Calculated properties

hydroxylated monoclinic HfO2 (-111) facet with 2.3 terminal OH and 2.3 μ-OH groups per nm², C atom (bonded to O and 3 C) of intact adsorbed tBuOH, coverage = 0.76/nm2; HSE06 ΔSCF on r2SCAN+rVV10 geometries (remark: not checked against measurements); core-level C 1s binding-energy shift (relative to C bonded to O and 3 C in gaseous tBuOH): -0.27 eV
α-cristobalite SiO2(101) with 4.9 single silanols per nm², C atom (in C9H24N3O3Zr; bonded to 2 H, N and C; one of 2 alike) of the adsorbed product of the step O-Zr(NEtMe)3* + O3 → O-Zr(NEtMe)2(NMeCHMe-OOOH)* (earlier: Zr(NEtMe)4 binds at O-H and loses NEtMe as HNEtMe), coverage 0.61 per nm²; r2SCAN ΔSCF on r2SCAN+rVV10 geometries (remark: not checked against measurements; the product may have lower forms); C 1s core-electron binding-energy shift referenced to the C with 2 H, N and C neighbours in gas-phase TEMAZr: -0.07 eV; initial-state part of the C 1s shift (relative to C bonded to 2 H, N and C in gaseous Zr(NEtMe)4): 0.46 eV; final-state (screening) part of the C 1s shift (relative to C bonded to 2 H, N and C in gaseous Zr(NEtMe)4): -0.53 eV